At the HSE level, N-site Si (Si_{N}) in ZnCN2 [I-42d, no. 122] (remark: further charges may be stable) shows a (3+/1+) defect level above the top of the valence band of 1.62 eV, a (3+/1+) defect level below the bottom of the conduction band of 3.30 eV, a (1+/0) defect level above the top of the valence band of 2.27 eV, a (1+/0) defect level below the bottom of the conduction band of 2.65 eV, a (0/1−) defect level above the top of the valence band of 2.85 eV and a (0/1−) defect level below the bottom of the conduction band of 2.07 eV.